DFT results

reaction Ni(Me-amd)2* → Ni(Me-amd)* + Me-amd* on Al/Ni-terminated NiAl(110) precovered with 12.2 Al per nm², 1.64 nm² cell, Me-amd: N,N'-dimethylacetamidinate
functional: RPBE//rev-vdW-DF2
remark: the surface itself rearranges; an adsorbed state may be short-lived; the barrier may be far too high, as the top wasn't joined to the reactant; no saddle, as the path falls straight to the products; further bonds break past the saddle
ΔE_max of the proposed path vs. adsorbed reactant: 1.17 eV

reaction MoCp2Cl2* → MoCp2Cl* + Cl* on Mo(110) precovered with 11.4 O per nm², surface cell area 1.75 nm²
functional: rev-vdW-DF2
remark: this method missed its lab check on clean surfaces' barriers; the layer has a lower arrangement that the search missed; the barrier may be far too high, as the path may not begin at the reactant's lowest pose; the layer rearranges into a higher form than its reference, and a lower one may exist; no saddle was found on the path
ΔE_max of the proposed path vs. adsorbed reactant: 0.64 eV